Simulation summary

Within r2SCAN+DMFT at 600 K with a fixed double counting, B20 MnSi [P213] (double counting: fixed, kelvin: 600) is found to have a magnetic-ion contribution to the states at the poorer edge of the DMFT gap (0 if there is no gap or a wide band sets it) of 0.00 %. MnFeGa2 [P4/mmm] (double counting: fixed, kelvin: 600) was studied in r2SCAN+DMFT at 600 K with a fixed double counting, where its magnetic-ion contribution to the states at the poorer edge of the DMFT gap (0 if there is no gap or a wide band sets it) equals 0.00 %. CuAu-type NiPt (double counting: fixed, kelvin: 600) was studied in r2SCAN+DMFT at 600 K with a fixed double counting, where its magnetic-ion contribution to the states at the poorer edge of the DMFT gap (0 if there is no gap or a wide band sets it) equals 0.00 %. fayalite (Fe2SiO4) (double counting: following, kelvin: 600) was studied in PBEsol+DMFT at 600 K, where its magnetic-ion contribution to the states at the poorer edge of the DMFT gap (0 if there is no gap or a wide band sets it) equals 0.00 %. NiPd6Ga2 [Fmmm] (double counting: fixed, kelvin: 600) was studied in r2SCAN+DMFT at 600 K with a fixed double counting, where its magnetic-ion contribution to the states at the poorer edge of the DMFT gap (0 if there is no gap or a wide band sets it) equals 0.00 %. Within r2SCAN+DMFT at 600 K, K2MnCr2S6 [C2/m] (double counting: following, kelvin: 600) is found to have a magnetic-ion contribution to the states at the poorer edge of the DMFT gap (0 if there is no gap or a wide band sets it) of 42 %. Within r2SCAN+DMFT at 600 K, NiO [Fm-3m] (double counting: following, kelvin: 600) is found to have a magnetic-ion contribution to the states at the poorer edge of the DMFT gap (0 if there is no gap or a wide band sets it) of 0.00 %. LaCoNi4 [Cmmm] (double counting: fixed, kelvin: 600) was studied in r2SCAN+DMFT at 600 K with a fixed double counting, where its magnetic-ion contribution to the states at the poorer edge of the DMFT gap (0 if there is no gap or a wide band sets it) equals 0.00 %. Within r2SCAN+DMFT at 600 K with U = 5.9 eV and a fixed double counting, V3MoO6 [R3] (u: 5.9, double counting: fixed, kelvin: 600) is found to have a magnetic-ion contribution to the states at the poorer edge of the DMFT gap (0 if there is no gap or a wide band sets it) of 0.00 %. Ba3Ru2O7 [I4/mmm] (double counting: following, kelvin: 600) was studied in r2SCAN+DMFT at 600 K, where its magnetic-ion contribution to the states at the poorer edge of the DMFT gap (0 if there is no gap or a wide band sets it) equals 0.00 %. α-Sr2VO4 [I4/mmm] (double counting: following, kelvin: 600) was studied in r2SCAN+DMFT at 600 K, where its magnetic-ion contribution to the states at the poorer edge of the DMFT gap (0 if there is no gap or a wide band sets it) equals 0.00 %. A-site-ordered perovskite YCu3Cr4O12 (double counting: following, kelvin: 600) was studied in r2SCAN+DMFT at 600 K, where its magnetic-ion contribution to the states at the poorer edge of the DMFT gap (0 if there is no gap or a wide band sets it) equals 0.00 %.